Simulation summary

With PBEsol, we obtain for hexagonal NbMnIn [P6_3/mmc] an isotropic Young's modulus in the Voigt–Reuss–Hill (VRH) scheme of 133.3 GPa, a C11 of 212.2 GPa, a C12 of 133.3 GPa, a C13 of 56.57 GPa, a C33 of 232.7 GPa and a C44 of 44.90 GPa.